Calculated properties

Q: What does transition-state theory on optB88-vdW//r2SCAN+rVV10 give for the reaction WF6 → WF5* + F* at a full inhibitor layer of acetylacetone (enol) (bound by Hacac → C5H7O2* + ½ H2; 3.4 per nm²) on bare (100) face of TiN (1.78 nm² cell, gas at 10 Pa) (remark: not checked against measurements; each molecule is taken to wait as the bound ion; its electronic state is in doubt; the adsorbed precursor is ionized, so this holds only at about one per cell; with estimated vibrations)?
A: The Ea(from adsorbed state, 400 °C) in the Arrhenius rate law is 2.30 eV, the log10 of the surface reaction rate constant relative to the adsorbed state, k in s⁻¹, T = 400 °C is -6.4 and the log10 of the forward turnover frequency in s⁻¹ at 400 °C, neglecting the reverse reaction is -9.5.

Task: estimate the non-spin-polarized r2SCAN+rVV10//rev-vdW-DF2 in VASP result for CCHCCHO(ads) → CCHO(ads) + CHC(ads) on Mo(321) (remark: the same calculation in rev-vdW-DF2 missed its lab check; these minima needn't be the lowest).
Answer: ΔE‡_fwd relative to the local minimum adjoining the TS on the reactant side 0.090 eV and reverse barrier from the local minimum just after the transition state 0.890 eV

Q: What does scalar-relativistic ωB97M-V give for an isolated neutral Tc–Lu atom pair (lowest electronic state found, head-on collision, by centre-of-mass energy) (remark: not checked against measurements)?
A: The apsis of the collision at 1 eV is 1.813 Å, the apsis of the collision at 3 eV is 1.724 Å, the apsis of the collision at 10 eV is 1.558 Å, the apsis of the collision at 30 eV is 1.371 Å, the apsis of the collision at 100 eV is 1.140 Å and the apsis of the collision at 300 eV is 0.927 Å.

Q: What does transition-state theory on HSE06-D3(BJ) on r2SCAN+rVV10 geometries give for one F atom on free-standing monolayer 1H-MoS2 with O in place of one S of the upper face (remark: not checked against measurements; the atom probably desorbs more easily than it passes; rough, by a factor of ten or more; no tunnelling)?
A: The log10 of the rate of crossing the barrier through the sheet in s⁻¹ (from where it lands from above, 25 °C) is -43.7 and the log10 of the rate of crossing the barrier through the sheet in s⁻¹ (from where it lands from above, 400 °C) is -12.7.

Task: estimate the B2GP-PLYP-D3(BJ)//ωB97X-D3(BJ) result for gaseous HfCl2(OMe) (name: dichloro(methoxo)hafnium) (remark: not checked against measurements).
Answer: vertical ionization energy 7.34 eV, adiabatic ionization energy (AIE) 7.09 eV, vertical electron affinity (VEA) 0.92 eV, EA_adiab 0.95 eV and negative-ion vertical detachment energy 1.04 eV

Q: What does PBEsol + Boltzmann transport with a constant mean free path give for ZrAu4 in Pnma, No. 62 (r2SCAN structure, axes b < a < c) (remark: the same calculation in r2SCAN missed its lab check)?
A: The 1/(e·abs(mean RH)) at 295 K is 3.19 ×10²² cm⁻³ and the Hall mobility μH at 295 K per nanometer of mean free path is 0.928 cm² V⁻¹ s⁻¹.

Q: What does r2SCAN+rVV10 give for acetylacetone (enol) adsorbed on bare AlN(10-10) (coverage 1.08 per nm², intact) (remark: at best metastable, as a reacted form is lower in r2SCAN+rVV10)?
A: The adsorbate charge state from Bader charge analysis (net charge, electron gain negative) is -0.70 e and the vacuum-level change caused by the adsorbate is -0.65 eV.

Task: estimate the DFT (PBEsol) result for randomly placed interstitial C atoms in NiAl in Pm-3m (11.8 per 100 lattice sites, begun on the site that a learned potential chose) (remark: the interstitials may not be on their most stable site; many interstitials left their starting site; many defects may have changed form on relaxing; a cell changed shape, which a film might not allow).
Answer: minimum interatomic distance r_min for C-C pairs 2.89 Å, closest C···Al contact 1.94 Å, closest C···Ni contact 1.81 Å, minimum interatomic distance r_min for Al-Al pairs 2.60 Å, closest Al···Ni contact 2.26 Å and minimum interatomic distance r_min for Ni-Ni pairs 2.40 Å

Task: estimate the transition-state theory on optB88-vdW//r2SCAN+rVV10 result for the reaction O-H* + HfCl4 → O-HfCl3* + HCl at a full inhibitor layer of butanethiol (bound by BuSH + OH* → C4H9S* + H2O; 5.7 per nm²), less one molecule per cell, on wurtzite CoO(0001) with 5.7 bridging OH per nm² (a model of cobalt's native oxide) (1.40 nm² cell, gas at 10 Pa) (remark: not checked against measurements; from a constrained structure, not a true saddle; the top may be a constrained point on the way into the layer; this method nearly closes the oxide's gap; with estimated vibrations).
Answer: log₁₀ of the net reaction rate per surface site (s⁻¹) at 150 °C, side reactions ignored -3.2, log₁₀ of the net reaction rate per surface site (s⁻¹) at 250 °C, side reactions ignored -2.7 and log₁₀ of the net reaction rate per surface site (s⁻¹) at 350 °C, side reactions ignored -2.3

Q: What does PBE0-D3(BJ) give for the gas-phase reaction Co(Me-amd)3 → Co(Me-amd)2 + Me-amd (Me-amd: N,N'-dimethylacetamidinato) (remark: not checked against measurements; the functionals disagree widely; a ground state's spin is unsure)?
A: The enthalpy of bond dissociation at 298 K is 157.3 kJ mol⁻¹ and the ΔS_rxn at 298 K and 1 bar is 224 J/(mol K).

Q: What does PBEsol (partly with r2SCAN force constants) + T-matrix and Boltzmann transport give for C on P's site in zinc-blende BP in F-43m (charge -1, no free-carrier scattering, 1e20 defects/cm³) (remark: the same calculation in r2SCAN missed its lab check on dopants that give free carriers; from a small supercell, whose images affect the defect strongly)?
A: The 200 K lattice thermal conductivity is 645 W/mK, the 400 K lattice thermal conductivity is 265 W/mK and the 600 K lattice thermal conductivity is 170 W/mK.

Task: estimate the r2SCAN meta-GGA result for one additional O atom incorporated in an amorphous Ru70Ta30 matrix (mean over cells) (remark: not checked against measurements; a most stable site has a host atom moved to another place, and a lower one may have been missed; a learned potential made the glass).
Answer: zero-point correction to the solution energy at the most stable site (from triplet O2 gas) 0.03 eV and zero-point correction to the activation energy of diffusion -0.01 eV

Task: estimate the ωB97M-V//ωB97X-D3(BJ) result for the gas-phase dissociation CF3C≡CF⁺ → CF3⁺ + C2F (parent molecule: tetrafluoropropyne) (remark: not checked against measurements).
Answer: ΔE_diss(0 K) 2.79 eV

Q: What does r2SCAN meta-GGA give for the 14 non-hydroxyl O atoms (those within 4 Å of the defect) at interstitial H (charge -1; as a hydroxyl; nearest metals In at 2.6 Å, In at 2.7 Å, Ga at 2.9 Å, Ga at 3.0 Å and Ga at 3.2 Å) in amorphous InGaO_x (In/Ga = 1/2) (remark: not checked against measurements; a learned potential made the glass; metals trap two of the electrons, and in HSE06 such forms are almost never as stable as charge +1; includes a lasting rearrangement of the glass; without the cell's charged background, about 0.2 eV higher per unit of positive charge)?
A: The average defect-induced change in the initial-state O 1s binding energy of the same atoms is -0.04 eV.

Q: What does r2SCAN meta-GGA give for a Zn atom (bonded to 4 O; 3.73 Å from the defect) at an O vacancy (charge 0; the missing O was bonded to 1 In, 1 Ga and 1 Zn; nearest metals Zn at 1.5 Å, Ga at 1.7 Å, In at 2.1 Å, Ga at 2.9 Å and Zn at 3.5 Å) in amorphous In-Ga-Zn oxide (In:Ga:Zn = 2:1:1) (remark: not checked against measurements; a learned potential made the glass; with the core hole its sign may differ)?
A: The initial-state Zn 1s core-level binding energy shift relative to the Zn average in the defect-free film is -0.16 eV and the initial-state Zn 1s core-level binding energy shift relative to the same atom in the defect-free structure is 0.01 eV.

Q: What does r2SCAN ΔSCF on r2SCAN+rVV10 geometries give for an O atom (bonded to Al and 2 Ru of the surface) of reacted RuO4 (split into O2Ru (on Al and Ru) and 2 × O (on Al and Ru)) on bare RuAl(110) (coverage 1.00 per nm²) (remark: not checked against measurements; other products may be lower)?
A: The ΔEB(O 1s) relative to Ru-bonded O in RuO4 gas with the surface's pre-adsorption work function added is -4.76 eV, the ΔBE_initial(O 1s) vs. O bonded to Ru in RuO4(g), with Φ of the adsorbate-free surface added is -1.84 eV and the screening term in ΔEB(O 1s) relative to Ru-bound O in RuO4(g), with the adsorbate-free work function φ added to the Fermi-referenced EB is -2.92 eV.

Q: What does r2SCAN+rVV10 give for the reaction O-[C4H12NSi]* + Hf(NEtMe)4 → O-Hf(NEtMe)3* + [C4H12NSi]NEtMe (Hf(NEtMe)4 = tetrakis(ethylmethylamido)hafnium) at a full inhibitor layer of bis(dimethylamino)dimethylsilane (bound by SiMe2(NMe2)2 + H* → SiC4H12N* + C2H7N; 2.1 per nm²) on a-SiO2 with a surface OH coverage of 4.1 per nm² (1.45 nm² cell) (remark: not checked against measurements; one patch of a glass that a learned potential made; the separated products may be too high; the slab has a lower form)?
A: The ΔE_rxn (separated reactants → separated products) is -0.14 eV.

Q: What does scalar-relativistic r2SCAN give for an isolated N⁰–N⁰ atom pair (lowest electronic state found, classical scattering by the repulsive part of the potential, N striking N at rest, by laboratory energy) (remark: not checked against measurements)?
A: The stopping cross section due to elastic nuclear collisions at 200 eV is 110 eV Å², the stopping cross section due to elastic nuclear collisions at 600 eV is 189 eV Å², the stopping cross section due to elastic nuclear collisions at 2000 eV is 235 eV Å² and the stopping cross section due to elastic nuclear collisions at 6000 eV is 233 eV Å².

Task: estimate the HSE06 at r2SCAN's lattice result for the O–O complex (O_C–O_C) in 4H-SiC (4H polytype, charge +2, C1 symmetry, atom: the defect's O with the shorter distance to its nearest Si, with 3 Si as neighbours).
Answer: highest single-atom vibrational wavenumber with all other atoms frozen 591 cm⁻¹

Task: estimate the RPBE result for P occupying Si sites at the (211) twin boundary of C11b WSi2 (one solute atom per 0.85 nm²) (remark: not checked against measurements).
Answer: free-surface minus interface segregation energy per solute atom (Rice-Wang, negative = embrittling), with the most stable site on either fracture surface -0.72 eV

Q: What does r2SCAN meta-GGA give for a freestanding 1.84-nm-thick (111)-oriented thin film of Al in Fm-3m, No. 225 (8 atomic layers, 300 K, current along [10-1]) (remark: not checked against measurements)?
A: The ballistic Landauer conductance per unit width at μ − EF = -0.2 eV is 27.6 G₀/nm, the ballistic Landauer conductance per unit width at μ − EF = -0.1 eV is 27.0 G₀/nm, the ballistic Landauer conductance per unit width at μ − EF = +0.1 eV is 25.9 G₀/nm and the ballistic Landauer conductance per unit width at μ − EF = +0.2 eV is 26.6 G₀/nm.

Task: estimate the HSE06 on r2SCAN geometries result for an O atom (bonded to 3 In and 1 Ga; 2.52 Å from the defect) at an O vacancy holding one H (charge -1; as H on metal; the missing O was bonded to 2 In, 1 Ga and 1 Zn; nearest metals In at 1.3 Å, In at 2.1 Å, Ga at 2.3 Å, Zn at 2.7 Å and Ga at 3.4 Å) in amorphous InGaZnO4 (cooled at 3 K/ps) (remark: such values missed their lab check; a learned potential made the glass; metals trap two of the electrons, and in HSE06 such forms are almost never as stable as charge +1).
Answer: ¹⁷O quadrupolar coupling constant C_Q -3.30 MHz

Q: What does HSE06 hybrid DFT give for H interstitial near the amorphous Al2O3/amorphous In3GaZn2O8 interface (0.5 Å into the amorphous In3GaZn2O8 from interface 1, bonded to 1 O at charge +1, bonded to 1 Ga + 1 Zn at charge -1) (remark: one site in one model; this method missed its lab check)?
A: The effective correlation energy U for defect charge q = 0 is -3.77 eV.

Q: What does HSE06 hybrid DFT give for an interstitial Ta atom (Ta_i) in Si (net spin 2 μB at charge +1 and 1 μB at charge 0) (remark: the spin is unsure)?
A: The ΔQ (+1/0) is 1.11 amu^½ Å and the largest shift in atomic position between the relaxed +1 and 0 charge states is 0.08 Å.